Formula & Symmetry & Theory & D(E) averaged from about 0.4 eV below to about 0.4 eV above E$_{F}$ [states/eV per atom] \\
\hline
Sn$_{7}$Ge$_{3}$Pb$_{2}$ & P3m1 & rVV10 & 0.168 \\